DFT results

We ran r2SCAN+rVV10 on Ta2Se (P4/nmm) (at 600 K) and found that its median free path (heat carriers) is 15 nm, its median speed (heat carriers) is 1.9 km/s and its median lifetime (heat carriers) is 6.6 ps. We ran DFT (r2SCAN) on Ba5(PO4)3Br (P63/m) (at 300 K) and found that its median free path (heat carriers) is 17 nm, its median speed (heat carriers) is 2.3 km/s and its median lifetime (heat carriers) is 7.7 ps. We ran DFT (r2SCAN) on PtPd2MgO6 (Cmmm) (evaluated at temperature T = 600 K) and found that its median free path (heat carriers) is 42 nm, its median speed (heat carriers) is 3.2 km/s and its median lifetime (heat carriers) is 12 ps. We ran DFT (r2SCAN) on YCu3O8Se2Cl (Pmmn) (evaluated at temperature T = 300 K) and found that its median free path (heat carriers) is 1.5 nm, its median speed (heat carriers) is 1.5 km/s and its median lifetime (heat carriers) is 1.2 ps. When lenaite (FeAgS2) (evaluated at temperature T = 300 K) is calculated with DFT (r2SCAN), the median free path (heat carriers) is 33 nm, the median speed (heat carriers) is 1.6 km/s and the median lifetime (heat carriers) is 18 ps. We ran DFT (r2SCAN) on Sc2Ca2Si2O (I4/mmm) (evaluated at temperature T = 600 K) and found that its median free path (heat carriers) is 23 nm, its median speed (heat carriers) is 4.0 km/s and its median lifetime (heat carriers) is 4.4 ps. We ran DFT (r2SCAN) on ZnBaO2 (Cmcm) (evaluated at temperature T = 600 K) and found that its median free path (heat carriers) is 12 nm, its median speed (heat carriers) is 2.5 km/s and its median lifetime (heat carriers) is 4.8 ps. When 3R-RhCuO2 (evaluated at temperature T = 600 K) is calculated with DFT (r2SCAN), the median free path (heat carriers) is 34 nm, the median speed (heat carriers) is 3.3 km/s and the median lifetime (heat carriers) is 9.4 ps. When PuF5 (I4/m) (at 300 K) is calculated with r2SCAN+rVV10, the median free path (heat carriers) is 8.6 nm, the median speed (heat carriers) is 3.1 km/s and the median lifetime (heat carriers) is 2.4 ps. We ran DFT (r2SCAN) on MAX-phase GaMo2C (evaluated at temperature T = 300 K) and found that its median free path (heat carriers) is 12 nm, its median speed (heat carriers) is 2.5 km/s and its median lifetime (heat carriers) is 5.4 ps. When GaScZnO4 (R3m) (evaluated at temperature T = 300 K) is calculated with DFT (r2SCAN), the median free path (heat carriers) is 76 nm, the median speed (heat carriers) is 3.4 km/s and the median lifetime (heat carriers) is 20 ps. We ran r2SCAN+rVV10 on AuRbBr4 (P2_1/c) (evaluated at temperature T = 300 K) and found that its median free path (heat carriers) is 5.2 nm, its median speed (heat carriers) is 1.0 km/s and its median lifetime (heat carriers) is 4.4 ps.